First-principles data

AgSe (F-43m) was studied in G0W0@r2SCAN, where its G₀W₀ IMFP for 5 eV electrons equals 2.6 nm, its quasihole lifetime at 2 eV from one-shot GW equals 1.3 fs and its G0W0 hole inelastic mean free path at 2 eV equals 0.7 nm.